1. La3CI6 in #2: r2SCAN+rVV10 net magnetic moment 0.0 μB per atom
2. antifluorite Li2Se in #225: DFT (r2SCAN) density 2.88 g/cm³, energy above competing phases -338 meV/atom, cohesive energy 3.32 eV/atom [expt.: density = 2.83 g/cm³ (fluorite, X-ray), cohesive energy = 3.34 eV per atom (heats of formation)]
3. K2SrI4 in Imma: r2SCAN+rVV10 density 3.21 g/cm³, cohesive energy 3.12 eV/atom
4. LiSrN in P42/mmc: DD-RSH-CAM with spin-orbit coupling calculated excess of the least direct gap over the band gap by DD-RSH-CAM 0.60 eV
5. SrSe11O23 in #1: hybrid DFT (HSE06) calculated band gap 4.5 eV
6. SnSO4 in #20: DFT (PBE) density 3.60 g/cm³, energy above competing phases 27 meV/atom, cohesive energy 4.45 eV/atom [expt.: SnSO4 (Pnma): density = 4.15 g/cm³]
7. MnAcGe in #109: r2SCAN with spin-orbit coupling, self-consistent self-consistent anisotropy constant K in r2SCAN 0.42 MJ/m³, self-consistent anisotropy energy per magnetic atom in r2SCAN 0.205 meV
8. IrRe2 in #62: DFT (r2SCAN) calculated band gap 0.0 eV
9. TiNa4S4 in #114: hybrid DFT (HSE06) calculated band gap 3.4 eV
10. NiAgRbF6 in #216: r2SCAN+U largest atomic moment 1.48 μB, magnetisation 0.00 T
11. TiIn2Br6 in #128: r2SCAN+rVV10 mass that the first step gives off as Br 4.8 %
12. BeCu3Zr2 in #194: DFT (r2SCAN) (remark: the magnetic order is undecided) largest atomic moment 0.29 μB, magnetisation 0.14 T, size of the spin polarisation at Fermi level 42 %, lead of parallel spins over the best other order 4 meV per magnetic atom
13. gamma-AlTi in #123: DFT (r2SCAN) (remark: the magnetic order is undecided) largest atomic moment 0.36 μB, magnetisation 0.00 T, size of the spin polarisation at Fermi level 0.0 %, lead of parallel spins over the best other order -1 meV per magnetic atom
14. O'3-MnNaO2: r2SCAN+U+rVV10 density 4.29 g/cm³, energy above competing phases -68 meV/atom [expt.: MnNaO2 (β, Pmmn): density = 4.2 g/cm³]
15. B2O3 in Pbcn: DD-r2SCANH excess of the least direct gap over the band gap by DD-r2SCANH 0.23 eV
16. K2P3 in #69: DD-RSH-CAM calculated excess of the least direct gap over the band gap by DD-RSH-CAM 0.00 eV
17. AgTl3O2F4 in #26: DFT (r2SCAN) calculated band gap 1.3 eV
18. Ba2CoNbO6 in Fm-3m: DFT (r2SCAN) net magnetic moment 0.0 μB per atom
19. MoSi2-type Pd2Hf: DFT (r2SCAN) density 12.86 g/cm³, cohesive energy 5.67 eV/atom, states at Fermi level 0.584 per eV per atom
20. PdMgLiSb in #216: DFT (PBE) formation energy -0.6 eV per atom
21. Sn4Rh4Ba3 in #217: DFT (PBE) density 7.51 g/cm³, energy above competing phases -40 meV/atom, cohesive energy 4.35 eV/atom, states at Fermi level 0.57 per eV per atom
22. BeFe2SCl4 in I41/amd: r2SCAN+U largest altermagnetic splitting 0.33 eV, mean altermagnetic splitting 0.056 eV, lead of the best altermagnetic order over the best other 6.6 meV per magnetic atom
23. Zr3V2Ir15 in P4/mmm: DFT (PBE) density 17.95 g/cm³, energy above competing phases 7 meV/atom, cohesive energy 7.61 eV/atom, states at Fermi level 0.58 per eV per atom
24. BaSiP2 in C2/c: hybrid DFT (HSE06) calculated band gap 1.5 eV